Q: What does HSE06 give for an atomically thin sheet of USbAsO6?
A: The calculated band gap is 3.79 eV.

Task: estimate the PET-OMat-S (machine-learned potential) result for TaAg8 [I4/mmm, tetragonal] ((001)-plane biaxial strain: +1.6%).
Answer: volume 17.9 Å³ per atom

Q: What does r2SCAN+rVV10 give for InSbTe2 [R3m, rhombohedral]?
A: The volume is 32.7 Å³ per atom.

Task: estimate the MACE-MPA-0 (machine-learned potential) result for Mn3FePt2Ni6 [Pmm2, orthorhombic].
Answer: volume 12.5 Å³ per atom

Task: estimate the rev-vdW-DF2 result for TaSn3Te8 [P-3m1, trigonal].
Answer: volume 30.2 Å³ per atom

Task: estimate the r2SCAN+SOC result for Ca2PdAu3In2 [P3m1, trigonal] (at 1 GPa).
Answer: density of states within about 0.2 eV of the Fermi level 0.455 states/eV per atom

Task: estimate the PET-OMAD-S (machine-learned potential) result for TlInSe [C2/m, monoclinic] ((001)-plane biaxial strain: +1%).
Answer: volume 28.9 Å³ per atom

Task: estimate the r2SCAN result for LaPtSbO6 [P312, trigonal].
Answer: calculated band gap 2.74 eV

Task: estimate the r2SCAN result for NbV3Mo2Si2 [Pmm2] (+1.5% uniaxial strain along [010]).
Answer: density of states within about 0.2 eV of the Fermi level 0.609 states/eV per atom, energy relative to the unstrained cell 3.487 meV/atom and uniaxial stress, positive in tension 5.220 GPa

Task: estimate the MS1 result for Hf3Zr2MnGaSb2 [Amm2, orthorhombic] (magnetic moments reversed on every other (001) plane).
Answer: net magnetic moment 0.00 μB per atom

Task: estimate the HSE06+D3 result for Hf2TiSe6 [C2/m, monoclinic] (+1% uniaxial deformation along [010]).
Answer: lattice constant a 14.04 Å, lattice constant b 3.713 Å, lattice constant c 8.943 Å, density 6.581 g/cm³, mean distance to the nearest neighbour 2.599 Å and shortest distance from Se to its first shell of neighbours 2.553 Å

Q: What does HISS give for Ca3Ag2Al [P4/mmm]?
A: The volume is 26.4 Å³ per atom.